Calculated properties

[WC] hafnium zirconium titanium nitride (Hf4ZrTiN6) [P3, #143]: density of states N(E) averaged over approximately EF ± 0.4 eV = 0.277 states/eV per atom
[HSE06 hybrid DFT] AgTeF6 [Fm-3m], neutral Ag vacancy, 32-atom cell: density of states N(E) averaged over approximately EF ± 0.4 eV = 0.189 states/eV per atom
[HISS] Ti2VGe2 [P4/mbm], neutral Ti-on-Ge antisite, 30-atom cell: density of states N(E) averaged over approximately EF ± 0.4 eV = 0.426 states/eV per atom
[mBEEF] HfTaS2Se2 [C2/m, #12]: density of states N(E) averaged over approximately EF ± 0.4 eV = 0.366 states/eV per atom
[HSE06 hybrid DFT] Ba6RhSb2 [P31m]: density of states N(E) averaged over approximately EF ± 0.4 eV = 0.697 states/eV per atom
[SOGGA] barium cobalt germanide (BaCoGe) [P4/nmm, #129]: density of states N(E) averaged over approximately EF ± 0.4 eV = 0.797 states/eV per atom
[GGA-PBEsol] yttrium silver indium germanide (Y3AgIn3Ge2) [P31m, #157], point defect Ag_i^{0}, 27-atom supercell: density of states N(E) averaged over approximately EF ± 0.4 eV = 0.457 states/eV per atom
[r²SCAN+SOC] Y4RuIr intermetallic [C2/c, #15], point defect Au_Ir, substitution level 1/4: density of states N(E) averaged over approximately EF ± 0.4 eV = 0.811 states/eV per atom